Computed values

zinc-blende SiC, Fe atom occupying a Si lattice site (Fe_Si), 3C polytype, charge 0, spin 2, about C3v symmetry, nucleus: C with 3 Si at 1.88 to 1.90 Å and 1 Fe at 1.99 Å, 1.99 Å from the atom with the most spin by hybrid DFT (HSE06) (remark: may be spin-contaminated) -> carbon-13 contact hyperfine coupling -9.36 MHz, dipolar ¹³C hyperfine coupling constant T (A∥ = a_iso + 2T) -5.16 MHz, net spin within the atom's Voronoi cell -0.205 electrons, atomic s spin population ρs (PAW sphere) -0.010 electrons, site-projected net spin of p character (PAW sphere) -0.128 electrons
cubic diamond (C), Cr substitutional (Cr_C), charge -1, spin 1/2, about D2d symmetry, nucleus: C with 4 C at 1.52 to 1.54 Å, 5.05 Å from the atom with the most spin, mean of 4 alike by hybrid DFT (HSE06) -> carbon-13 contact hyperfine coupling 1.21 MHz, dipolar ¹³C hyperfine coupling constant T (A∥ = a_iso + 2T) 0.14 MHz, net spin within the atom's Voronoi cell 0.001 electrons